First-principles data

| Crystal | Symmetry | Theory | Formation energy per atom [eV atom⁻¹] |
|---|---|---|---|
| Pb₂Se₂TeZn | I4/mmm | DFT (r2SCAN) | -0.5 |